DFT results

Cu at the Σ5 (210)[001] symmetric tilt grain boundary in fcc Ir, replacing Ir, 3.03 solute atoms per nm² | DFT (r2SCAN) | nearest-neighbour Cu–Ir spacing (minimum) 2.59 Å | Bader charge on the copper solute 0.38 e | Δδ_n (normal expansion, relative to clean GB) -0.06 Å
hexagonal GaYZn (#194), crystal structure from r2SCAN | PBEsol + Boltzmann transport with a constant mean free path (remark: the same calculation in r2SCAN missed its lab check; a component's sign depends on the scattering that is assumed) | low-field Hall coefficient R_0 for H ∥ a at T = 295 K 1.66 ×10⁻¹⁰ m³/C | ordinary weak-field Hall coefficient at 295 K with the field along the c axis (negative for electron-like carriers) -0.354 ×10⁻¹⁰ m³/C | direction-averaged initial slope dρ_H/dB of the ordinary Hall resistivity at 295 K (negative if electron-like) 0.987 ×10⁻¹⁰ m³/C
cubic copper (#225), Zn_Cu-C_i pair, cell with 108 lattice sites, defect–defect distance 4.02 Å, 1 bridging host atom, C 6-fold coordinated to Cu | PBEsol on rescaled r2SCAN geometries (remark: not checked against measurements) | E_bind (> 0 attractive, < 0 repulsive) 0.006 eV
OH-terminated amorphous Al₂O₃ (7.2 OH nm⁻²), reaction O-[C3H9Si]* + Hf(NMe2)4 → O-Hf(NMe2)3* + [C3H9Si]NMe2 (Hf(NMe2)4 = tetrakis(dimethylamido)hafnium) at a full inhibitor layer of (dimethylamino)trimethylsilane (bound by SiMe3(NMe2) + H* → SiC3H9* + C2H7N; 2.7 per nm²), less one molecule per cell,, 1.11 nm² supercell, gas pressure 10 Pa | transition-state theory on r2SCAN+rVV10 (remark: not checked against measurements; one patch of a glass that a learned potential made; the slab has a lower form; with estimated vibrations) | log10 of the net turnover frequency in s⁻¹ at 150 °C, neglecting competing reactions -8.8 | log10 of the net turnover frequency in s⁻¹ at 250 °C, neglecting competing reactions -8.4 | log10 of the net turnover frequency in s⁻¹ at 350 °C, neglecting competing reactions -8.1
4H-carborundum, Y-for-Si substitution, 4H, Si(k) site, q = -1, free-carrier scattering neglected, directionally averaged | r2SCAN + T-matrix and Boltzmann transport (remark: this method missed its lab check on dopants that give free carriers; the defect's scattering is probably a little low) | defect concentration at which κ_latt(300 K) is 10% below its defect-free value 1.2e+18 per cm³ | defect concentration at which κ_latt(300 K) is 50% below its defect-free value 4.2e+19 per cm³
tetragonal IrZr₂ (#140), crystal structure from r2SCAN | DFT (PBEsol) (remark: the lattice has imaginary phonons at 295 K in one or more functionals) | ⟨v_F⟩ 3.04 ×10⁵ m/s
cubic ruthenium monoaluminide (#221), under [110] uniaxial tensile stress | DFT (r2SCAN) (remark: run without spin, though a magnetic state lies lower at the highest stress) | stiffness of the softest long-wavelength acoustic mode at a tensile strain of 15% 36.9 GPa
BF3 adsorbed on hydroxylated anatase TiO2(001), with 4.7 terminal OH per nm², coverage 0.78 per nm², intact | r2SCAN+rVV10 (remark: the real surface's reconstruction is left out) | E_def,surf 0.44 eV | adsorbate preparation energy 1.31 eV | interaction energy between the deformed adsorbate and the deformed surface -2.75 eV | non-local van der Waals contribution to the adsorption energy -0.15 eV | change in vibrational zero-point energy (ZPE) due to adsorption 0.02 eV | highest normal-mode wavenumber of the adsorbate in the harmonic approximation 1197 cm^-1
O vacancy near the interface between monoclinic HfO₂(001) and amorphous SiO₂, HfO₂ on top, 6.0 Å into the amorphous SiO2 from interface 1, total charge 0, reaction: Si-Si + H2 → Si-H + H-Si | DFT (r2SCAN) (remark: one path at one site in one model; an end point may not be fully relaxed; the path dips below its start; the reactants have a lower arrangement; not checked against measurements) | E_IS − E(site⁰) − E(H₂, gas) 0.11 eV
reaction SiOCH(CH2N(CH3)2)(CH3)* → dmap* + Si* on Ni(111), dmap: 1-dimethylamino-2-propoxide | RPBE//rev-vdW-DF2 | activation barrier relative to the adsorbed reactant 1.45 eV
cubic elemental tantalum (#229), Te substituting for Ta at the (112) coherent twin boundary, after shear displacement parallel to the boundary plane, starting from the ideal structure | DFT (r2SCAN) | net atomic charge of Te from Bader analysis, site nearest the fault plane -1.06 e | d_NN(Te), site closest to fault plane 2.879 Å | Bader charge of Te far from the fault -1.05 e | shortest interatomic distance to Te at a site far from the fault 2.93 Å | V_rel (far from the fault) 2.8 Å3
a-In–Ga–Zn–O with cation ratio In:Ga:Zn = 4:1:1, O atom (bonded to 4 In; to 3 In and 1 Zn without the defect; 2.50 Å from the defect) at interstitial H (charge -1; as H on metal; nearest metals Zn at 1.7 Å, In at 2.3 Å, In at 2.4 Å, In at 2.5 Å and In at 3.0 Å) | DFT (r2SCAN) (remark: not checked against measurements; a learned potential made the glass; usually not the lowest form at this charge; includes a lasting rearrangement of the glass; without the cell's charged background, about 0.2 eV higher per unit of positive charge; with the core hole its sign may differ) | initial-state O 1s core-level binding energy shift relative to the O average in the defect-free film 0.51 eV | change in the atom's initial-state O 1s binding energy on introducing the defect 0.57 eV
wurtzite GaN with Mg on 16.7% of the cation sites and Hf on 16.7% of the cation sites, stress-free, one quasi-random Ga32Mg8Hf8N48 cell, uniform polarization reversal through the layered hexagonal structure | r2SCAN+rVV10 | average volume per cation in the transition-state structure 23.25 Å3 | c/a ratio in the transition-state geometry 1.333 | computed electronic band gap (at the transition state) 1.8 eV
La-doped layered hexagonal AlN (8.33% of cation sites, layers held flat), epitaxially strained to the (0001) plane of the wurtzite phase at -3% biaxial strain, single Al₄₄La₄N₄₈ SQS | DFT (r2SCAN) (remark: not checked against measurements) | energy above the wurtzite film 565.7 meV per formula unit
CF₃C(O)O on the (111) surface of rhodium | r2SCAN+rVV10//rev-vdW-DF2 (remark: the same calculation in rev-vdW-DF2 missed its lab check; the slab's lower magnetic state isn't used) | formation energy with H₂O(g), CH₄(g), HF(g) and H₂(g) as reference species 3.84 eV
the gas-phase ion-pair formation e⁻ + c-Si6H12 → H11Si6⁺ (SMILES [SiH]1[SiH2][SiH2][SiH2][SiH2][SiH2]1) + H⁻ + e⁻, parent molecule: cyclohexasilane | ωB97M-V//ωB97X-D3(BJ) (remark: not checked against measurements) | thermochemical reaction threshold ΔE(0 K) 9.27 eV
SiO₂ (amorphous, low density), one Kr atom | r2SCAN on r2SCAN+rVV10 geometries (remark: not checked against measurements; the glass is a bond-switching model) | E(host + gas) − E(host) − E(free gas) at the most stable site (median of 5 cells) -0.08 eV
one Ge interstitial in FSG (SiOF) with 7% F, in charge state +1, E_F = (E_VBM + E_CBM)/2, averaged over the most favourable site per cell | r2SCAN+rVV10 on r2SCAN geometries (remark: not checked against measurements; the glass is a bond-switching model) | insertion energy relative to bulk Ge 2.85 eV | solution energy (atomic Ge reference) -1.21 eV
single Fe atom on freestanding graphene containing a 21.8° tilt grain boundary composed of 5-7 rings, at its adsorption site | r2SCAN+rVV10 (remark: this method missed its lab check) | vertical distance from the sheet midplane 1.40 Å
amorphous indium gallium zinc oxide (In:Ga:Zn = 2:1:1 in atomic ratio) with interstitial hydrogen, mean of the values at the individual sites | DD-PBE0 + transition-state theory with r2SCAN prefactors (remark: a learned potential made the glass; not checked against measurements; in r2SCAN it would probably ionise first at some sites) | log10 rate constant (s⁻¹) at 100 °C for M–H → M′–H transfer over the lowest barrier, q = -1 2.3 | log10 rate constant (s⁻¹) at 250 °C for M–H → M′–H transfer over the lowest barrier, q = -1 5.4 | log10 rate constant (s⁻¹) at 400 °C for M–H → M′–H transfer over the lowest barrier, q = -1 7.2
reaction AlH(CH3CH(CH3)O)* → Al(CH3CH(CH3)O)* + H* on Al-terminated Al3Ti(110) | r2SCAN+rVV10//rev-vdW-DF2 (remark: this method puts whole depositions too far uphill) | Δ_rE for separately adsorbed species 0.55 eV
the aqueous equilibrium [Co(H2O)6]²⁺ + C6H5O7³⁻ ⇌ [Co(C6H5O7)(H2O)3]⁻ + 3 H2O, ligand, in any protonation state: citrate | ωB97M-V/SMD//B3LYP-D4 with 12 explicit outer waters (remark: this method missed its lab check; the method's mean absolute error on like measurements is 1.8 log units) | common logarithm of the equilibrium binding constant at 25 °C 11.1 | standard molar Gibbs energy of reaction at 25 °C -63.6 kJ mol⁻¹
a-InZnO (In:Zn = 1:3), O atom (neighbours Zn at 2.02 Å (which has 4 O), Zn at 2.03 Å (4 O), Zn at 2.10 Å (4 O), Zn at 2.14 Å (4 O), Zn at 2.29 Å (5 O); H at 2.13 Å; 2.13 Å from the defect) at interstitial H (charge 0; as H on metal; nearest metals Zn at 1.7 Å, Zn at 2.0 Å, Zn at 2.0 Å, Zn at 2.7 Å and Zn at 3.1 Å) | HSE06 on r2SCAN geometries (remark: a learned potential made the glass; the structure isn't a minimum in HSE06; this form is never the stable one in HSE06) | s-channel spin population in the atom's projector augmented-wave sphere 0.007 electrons | spin-up minus spin-down p occupancy of the atom's PAW sphere 0.166 electrons
hydrogen–magnesium neutral-atom pair in isolation, energies in the center-of-mass system, classical scattering by the repulsive branch of the lowest state identified | scalar-relativistic Hartree-Fock (remark: not checked against measurements) | cross section for momentum transfer at an energy of 100 eV 0.568 Å² | cross section for momentum transfer at an energy of 300 eV 0.205 Å² | cross section for momentum transfer at an energy of 1000 eV 0.0579 Å²